{"compound": "ceria (ceric oxide)", "space_group": "Fm-3m", "system": "As_{Ce}", "method": "hybrid DFT (HSE06)", "remark": "this method missed its lab check on levels", "zero-phonon energy for hole capture at a centre of charge 0 [eV]": 2.96, "relaxation energy for hole capture in charge state 0 [eV]": 0.85, "average vibrational quantum for hole capture by a center of charge 0 [meV]": 64, "lower-bound estimate of the Huang–Rhys parameter S for hole trapping in charge state 0": 13.4, "crossing-point barrier for nonradiative multiphonon hole capture by the center in charge state 0 [eV]": 1.30, "peak emission energy Eem for hole capture at charge 0 (if radiative) [eV]": 2.11}
{"compound": "the reaction Zn(C2H5)(acac)* → Zn(C2H5)* + acac* on Ru(0001)", "system": "acac: acetylacetonate", "method": "r²SCAN+rVV10//rev-vdW-DF2", "remark": "this method puts whole depositions too far uphill", "reaction energy E_rxn, non-interacting separate adsorbates [eV]": 0.06}
{"compound": "amorphous Si28B6P4O75 (BPSG, 3 B : 2 P : 14 Si)", "system": "one CH4 molecule, bottleneck geometry for a single cell: centre to nearest atom of the empty glass 2.88 Å, shortest guest–glass separation H···O 2.45 Å", "method": "r²SCAN+rVV10", "remark": "not checked against measurements; the glass is a bond-switching model; bonds of the glass change; the gas only turns or shifts at the saddle; counted from a lower form of the glass", "activation energy for permeation, from the gas phase to the top of the easiest path through the glass [eV]": 1.00, "ETS − E_min for diffusion (TS: highest point of the easiest path through the glass, min: lowest-energy site) [eV]": 1.29, "zero-point energy (ZPE) correction to the energy barrier for permeation [eV]": 0.07}
{"compound": "reaction AlH2(acac)* → AlH(acac)* + H* on Cu(111)", "system": "acac: acetylacetonate", "method": "optB88-vdW//rev-vdW-DF2", "remark": "this method puts whole depositions too far uphill", "reaction energy E_rxn, non-interacting separate adsorbates [eV]": -0.28}
{"compound": "HfAl", "space_group": "Cmcm", "system": "Hf on Al's site paired with one Al vacancy", "method": "PBEsol + transition-state theory with r²SCAN vibrations", "remark": "the same calculation in r2SCAN missed its lab check on diffusion in compounds", "base-10 logarithm of the c-axis defect diffusivity in cm²/s at 300 °C": -11.0}
{"compound": "gaseous Rh(SiH3)", "system": "name: (silyl)rhodium", "method": "binary-encounter-Bethe (BEB) theory on Hartree-Fock orbitals with an ωB97M-V threshold", "remark": "not checked against measurements; Hartree-Fock's electronic state may differ from DFT's", "total electron impact ionisation cross-section at 70 eV [Å²]": 10.3, "total electron impact ionisation cross-section at 100 eV [Å²]": 9.85, "total electron impact ionisation cross-section at 200 eV [Å²]": 7.71, "total electron impact ionisation cross-section at 500 eV [Å²]": 4.52, "total electron impact ionisation cross-section at 1000 eV [Å²]": 2.74}
{"compound": "Si0.5Ge0.5(100)-(2×1), with one F on each dimer atom", "system": "etch step (*Si)SiF3 + *Ge-F → *Si + *Ge + SiF4(g) (SiF4 leaving, with a neighbour's F; once the site has reacted with 2 F2), at a site where one Si atom starts bonded to F at 1.56, F at 1.59, F at 1.60, Si at 2.34 Å, 1.22 nm² cell", "method": "r²SCAN+rVV10", "remark": "this method missed its lab check on barriers; one random arrangement of the alloy", "ΔE‡ [eV]": 0.78, "reverse barrier from an intermediate [eV]": 1.10}
{"compound": "low-density a-InGaZnO4 model with ρ = 4.75 g·cm⁻³", "system": "H atom (neighbours In at 1.83 Å (which has 5 O), In at 2.11 Å (5 O); nearest O at 2.63 and 2.73 Å) at an O vacancy holding one H (charge -1; as H on metal; the missing O was bonded to 3 In; nearest metals In at 2.0 Å, In at 2.2 Å, In at 2.3 Å, Ga at 3.2 Å and Zn at 3.6 Å)", "method": "LAK on r²SCAN geometries", "remark": "such values missed their lab check, which had only other elements; a learned potential made the glass; it may ionize in a larger cell; metals trap two of the electrons, and in HSE06 such forms are almost never as stable as charge +1", "C_Q (e²qQ/h) of ²H [MHz]": 0.048, "EFG asymmetry parameter η": 0.14}
{"compound": "GeSi3", "space_group": "P-4m2", "system": "Li_{Ge}, ordered phase of the alloy", "method": "r²SCAN with HSE06 band edges", "remark": "a charge may not be stable; a further charge may be stable; this method missed its lab check", "lowest stable charge state q [e]": -2}
{"compound": "S_Al substitutional defect in the Σ11(113)[1-10] STGB of AuCu3-type Al3Sc", "system": "lowest-energy site, one solute atom per 1.11 nm²", "method": "DFT (r2SCAN)", "r_min(S–Sc) measured from the solute [Å]": 2.47, "r_min(S–Al) measured from the solute [Å]": 2.65, "Bader charge of solute S [e]": -1.52, "V_Vor(S solute) [Å³]": 18.6}
{"compound": "amorphous In-Zn oxide (In:Zn = 1:5)", "system": "In atom (with a share of the trapped electrons; neighbours O at 2.17, 2.22 and 2.27 Å; nearest metal Zn at 2.80 Å; 4.38 Å from the defect) at interstitial H (charge -1; as a hydroxyl; nearest metals Zn at 2.4 Å, Zn at 2.4 Å, Zn at 2.6 Å, Zn at 2.8 Å and Zn at 2.9 Å)", "method": "LAK on r²SCAN geometries", "remark": "such values missed their lab check, which had only other elements; a learned potential made the glass; it may ionize in a larger cell; metals trap two of the electrons, and in HSE06 such forms are almost never as stable as charge +1; includes a lasting rearrangement of the glass", "¹¹⁵In nuclear quadrupole coupling constant (C_Q) [MHz]": -331, "EFG asymmetry parameter η": 0.37}
{"compound": "Na adatom on a free-standing 1H-WS2 monolayer with a nearest-neighbour S divacancy in the top layer", "system": "where the adatom comes to rest from above, 2D periodic sheet model with 79 atoms", "method": "HSE06+rVV10 on r²SCAN+rVV10 geometries", "HOMO energy referenced to vacuum at the atom-bearing face [eV]": -4.78, "E_LUMO − E_vac (atom side) [eV]": -3.96}
{"compound": "zinc monoxide", "system": "Er_{Zn}, 1E20 defects/cc, defect charge +1, free-carrier scattering off", "method": "r²SCAN + T-matrix and Boltzmann transport", "remark": "this method missed its lab check on dopants that give free carriers; the longest shear waves are probably too slow", "mean phonon-defect scattering rate at 0.5 THz (mass perturbation only) [ns⁻¹]": 0.032, "mean phonon-defect scattering rate at 1 THz (mass perturbation only) [ns⁻¹]": 0.60}
{"compound": "Co", "space_group": "Fm-3m", "system": "S on Co's site", "method": "RPBE", "remark": "this method missed its lab check", "relaxation volume ΔV_rel [Å³]": 1.0, "biaxial strain coefficient of the formation energy, (111) plane, tensile strain positive [meV/%]": -18, "∂E_form/∂ε for [100] uniaxial loading with free lateral relaxation, tensile strain positive [meV/%]": -3}
{"compound": "H-covered Al0.25Ga0.75N(000-1)", "system": "reaction Mg(C5H5)2(g) + H* → MgC5H5* + C5H6(g) (exchange with a surface group; the molecule's C atom bonds to the surface group's H atom, and the rest of the molecule stays on the surface) at a surface N atom, H on three top atoms in four, 1.04 nm² cell", "method": "r²SCAN+rVV10", "remark": "not checked against measurements; includes a rearrangement after desorption; one random arrangement of the alloy", "desorption energy E_des (gaseous product) [eV]": -0.35}
{"compound": "hydrolysis of the Si–F bond in SiH2(SiH3)–F (a cluster model of halogen-etched silicon) in aqueous solution", "system": "neat H₂O, associative path, 3 added explicit H₂O", "method": "ωB97M-V/SMD//B3LYP-D4", "remark": "this method missed its lab check; no saddle was found, so a constrained structure stands in for it", "ΔG of TS1 for Si-O bond formation at 25 °C with respect to the separate reactants [kJ/mol]": 22.5}